When an In atom (bonded to 5 O; 3.76 Å from the defect) at two interstitial H from a split H2 (charge 0; as one H on metal and a hydroxyl; the metals nearest to either H are Zn at 1.9 Å, In at 1.9 Å, Ga at 2.4 Å, In at 2.5 Å and Zn at 3.2 Å) in a-InGaZnO$_4$ at a low density of 4.75 g/cm³ is calculated with DFT (r2SCAN) (remark: not checked against measurements; a learned potential made the glass; with the core hole its sign may differ), the initial-state In 1s binding-energy shift (relative to its element's mean in the defect-free film) is 0.09 eV and the initial-state In 1s binding-energy shift (relative to the same atom without the defect) is 0.36 eV.
When an In atom (with a share of the trapped electrons; neighbours O at 2.04, 2.29, 2.41 and 2.55 Å; nearest metal In at 2.98 Å; 2.51 Å from the defect) at interstitial H (charge -1; as a hydroxyl; nearest metals In at 2.5 Å, In at 2.6 Å, In at 2.7 Å, In at 2.7 Å and In at 3.0 Å) in a-In–Ga–Zn–O with cation ratio In:Ga:Zn = 10:1:1 is calculated with DFT (r2SCAN) (remark: not checked against measurements; a learned potential made the glass; it may ionize in a larger cell; metals trap two of the electrons, and in HSE06 such forms are almost never as stable as charge +1; includes a lasting rearrangement of the glass; without the cell's charged background, about 0.2 eV higher per unit of positive charge; with the core hole its sign may differ), the initial-state In 1s binding-energy shift (relative to its element's mean in the defect-free film) is 0.51 eV and the initial-state In 1s binding-energy shift (relative to the same atom without the defect) is 0.30 eV.
We ran DFT (r2SCAN) on an In atom (with a share of the trapped electrons; neighbours O at 2.13, 2.27, 2.31, 2.34 and 2.49 Å; nearest metal Zn at 2.78 Å; 1.79 Å from the defect) at an O vacancy with one H 2.3 Å away (charge -1; as H on metal; the missing O was bonded to 1 In and 2 Zn; the metals nearest to the vacant site are Zn at 1.5 Å, Zn at 1.6 Å, In at 1.8 Å, In at 3.0 Å and In at 3.7 Å) in amorphous In-Zn-O with In:Zn = 5:1 (remark: not checked against measurements; a learned potential made the glass; it may ionize in a larger cell; metals trap two of the electrons, and in HSE06 such forms are almost never as stable as charge +1; without the cell's charged background, about 0.2 eV higher per unit of positive charge; with the core hole its sign may differ) and found that its initial-state In 1s binding-energy shift (relative to its element's mean in the defect-free film) is 0.24 eV and its initial-state In 1s binding-energy shift (relative to the same atom without the defect) is 0.50 eV.
When an In atom (bonded to 6 O; 3.16 Å from the defect) at interstitial H (charge -1; as H on metal; nearest metals Zn at 1.6 Å, In at 1.9 Å, Zn at 2.7 Å, Zn at 3.0 Å and Zn at 3.1 Å) in amorphous In-Zn-O with In:Zn = 1:3 is calculated with DFT (r2SCAN) (remark: not checked against measurements; a learned potential made the glass; usually not the lowest form at this charge; without the cell's charged background, about 0.2 eV higher per unit of positive charge; with the core hole its sign may differ), the initial-state In 1s binding-energy shift (relative to its element's mean in the defect-free film) is -0.07 eV and the initial-state In 1s binding-energy shift (relative to the same atom without the defect) is -0.20 eV.
We ran DFT (r2SCAN) on an In atom (with a share of the trapped electrons; neighbours O at 2.12, 2.20, 2.25, 2.40 and 2.59 Å; nearest metal In at 2.70 Å; 2.92 Å from the defect) at interstitial H (charge -1; as a hydroxyl; nearest metals Ga at 2.3 Å, Ga at 2.6 Å, In at 2.6 Å, In at 2.9 Å and Ga at 3.1 Å) in amorphous In-Ga-O with In:Ga = 1:1 (remark: not checked against measurements; a learned potential made the glass; metals trap two of the electrons, and in HSE06 such forms are almost never as stable as charge +1; includes a lasting rearrangement of the glass; without the cell's charged background, about 0.2 eV higher per unit of positive charge; with the core hole its sign may differ) and found that its initial-state In 1s binding-energy shift (relative to its element's mean in the defect-free film) is 0.50 eV and its initial-state In 1s binding-energy shift (relative to the same atom without the defect) is 0.75 eV.
When an In atom (bonded to 5 O; 2.68 Å from the defect) at an O vacancy holding one H (charge +1; as H on metal; the missing O was bonded to 3 In and 1 Zn; nearest metals In at 2.0 Å, Zn at 2.2 Å, In at 2.2 Å, In at 2.7 Å and Zn at 3.3 Å) in amorphous In-Zn oxide (In:Zn = 2:1) is calculated with DFT (r2SCAN) (remark: not checked against measurements; a learned potential made the glass; without the cell's charged background, about 0.2 eV higher per unit of positive charge; with the core hole its sign may differ), the initial-state In 1s binding-energy shift (relative to its element's mean in the defect-free film) is 0.40 eV and the initial-state In 1s binding-energy shift (relative to the same atom without the defect) is 0.07 eV.
When an In atom (bonded to 5 O; 3.73 Å from the defect) at an O vacancy holding one H (charge -1; as H on metal; the missing O was bonded to 2 Ga; nearest metals Ga at 1.9 Å, Ga at 2.3 Å, Zn at 2.6 Å, Ga at 2.9 Å and Zn at 3.0 Å) in a-In–Ga–Zn–O with cation ratio In:Ga:Zn = 1:4:1 is calculated with DFT (r2SCAN) (remark: not checked against measurements; a learned potential made the glass; metals trap two of the electrons, and in HSE06 such forms are almost never as stable as charge +1; without the cell's charged background, about 0.2 eV higher per unit of positive charge; with the core hole its sign may differ), the initial-state In 1s binding-energy shift (relative to its element's mean in the defect-free film) is -0.32 eV and the initial-state In 1s binding-energy shift (relative to the same atom without the defect) is 0.12 eV.
We ran DFT (r2SCAN) on an In atom (bonded to 5 O; 3.56 Å from the defect) at interstitial H (charge -1; as H on metal; nearest metals Zn at 1.7 Å, In at 1.9 Å, Zn at 2.9 Å, Zn at 3.3 Å and Zn at 3.4 Å) in amorphous In-Zn oxide (In:Zn = 1:1) (remark: not checked against measurements; a learned potential made the glass; usually not the lowest form at this charge; includes a lasting rearrangement of the glass; without the cell's charged background, about 0.2 eV higher per unit of positive charge; with the core hole its sign may differ) and found that its initial-state In 1s binding-energy shift (relative to its element's mean in the defect-free film) is -0.05 eV and its initial-state In 1s binding-energy shift (relative to the same atom without the defect) is 0.14 eV.